compound, symmetry, system, method, remark, result
cubic Ga1 Nb1 Rh1 Ru1, "F-43m, no. 216", -, DFT-LDA, -, formation energy per atom -0.46 eV/atom
rhombohedral H6 Pd1 Pt1, "R-3, no. 148", -, DFT (PBEsol), without LO-TO splitting, highest-frequency Γ mode without LO–TO splitting 1984 cm-1
TlSbTeO6, P312, -, DFT-LDA, -, lowest ω_opt(Γ) (< 0 if imaginary) 53.79 cm-1
tetragonal Al2 Si1 Te1, "I-42d, no. 122", -, r2SCAN meta-GGA, -, formation energy per atom -0.20 eV/atom
orthorhombic ordered Si0.5Sn0.5, "Fmmm, no. 69", -, DFT (PBEsol), -, volume 28.2 Å3/atom
PdSe2Br6, P-1, at 4 GPa, r²SCAN+D3(BJ), -, lowest ω_opt(Γ) (< 0 if imaginary) 50.32 cm-1
monoclinic Bi1 F8 Mg1 Sb1, "Cm, no. 8", -, rVV10, without LO-TO splitting, highest-frequency Γ mode without LO–TO splitting 522 cm-1
tetragonal ordered Sr0.8Ba0.2Te, "I4/mmm, no. 139", -, MACE-MPA-0 (machine-learned potential), -, volume 39.2 Å3/atom